Within DFT-r2SCAN, a neutral tantalum-on-vanadium antisite defect in Ta3VN4 (P-6m2, no. 187) (32-atom host supercell, chemical potentials taken from the elemental phases) is found to have a formation energy E_f of -0.3 eV. Within DFT-PBEsol, Fe13Sn2Ge (P4/mmm, no. 123) is found to have a net magnetization of 1.7 μB per atom. CsNaHgTe2 (I-4m2, no. 119) was studied in DFT-r2SCAN, where its ΔEf equals -0.9 eV per atom. Within PET-MAD-S 1.6+D3(BJ) (machine-learned potential), BeZnSe2 (Pmc21) is found to have a Hill shear modulus of 40.01 GPa, a Young's modulus (Voigt–Reuss–Hill average) of 101.0 GPa, a νH of 0.262, a longitudinal wave velocity of the polycrystalline aggregate of 5.006 km s⁻¹, a vt (polycrystal) of 2.844 km s⁻¹ and a Debye temperature from elastic constants of 349.7 K. Within N12, Mn2CoAl (F-43m, no. 216) (remark: doubtful: the moment doesn't fit the electron count, so bands are partly filled on this k-mesh) is found to have a largest single-site spin moment (m_max) of 2.491 μB. Within DFT-HSE06, Sc3O (R-3c, no. 167) is found to have a calculated band gap of 0.0 eV. Arsenic incorporated on the selenium sublattice (next to 1 Mn and 2 Pt) in a sheet of MnPt2Se6 (sublattice concentration 1/18) was studied in PET-OMat-S (machine-learned potential), where its substitution energy equals 0.8 eV. Within r2SCAN+SOC, SrNi10Au2B6 (P1) (far pair) is found to have a DOS within ~0.4 eV of EF of 0.441 states/eV per atom. Ba12AlZn2 (I4/m) was studied in r2SCAN+SOC, where its DOS within ~0.4 eV of EF equals 1.091 states/eV per atom. Fr4CuBr3 (Cmmm, no. 65) was studied in DFT-PBEsol, where its bulk modulus B0 equals 11 GPa. Within r2SCAN+rVV10, Re2WNi12 (I4/m, no. 87) is found to have a ΔEf of 0.0 eV per atom. Within MS0, nickel incorporated on the cobalt sublattice in Fe2Co (P-6m2, no. 187) (x_Ni = 12.5%) (remark: doubtful: the cells may be in different spin or electronic states, so their differences needn't come from the stated change) is found to have a DOS within ~0.4 eV of EF of 1.048 states/eV per atom and a total spin moment per cell of 52.28 μB.